Calculated properties

## alpha-cristobalite SiO2 in P41212
DFT (LDA) results
remark: doubtful: it includes the strain energy of another functional's geometry
relative energy E_rel (reference: P1 structure): -43.88 meV atom⁻¹

## SeO2 in P4_2/mnm
RPA@r²SCAN results
remark: doubtful: it includes the strain energy of another functional's geometry
relative energy E_rel (reference: P1 structure): 532.0 meV atom⁻¹

## rutile SnO2 in P42/mnm
DFT-PBEsol results
relative energy E_rel (reference: P1 structure): -451.9 meV atom⁻¹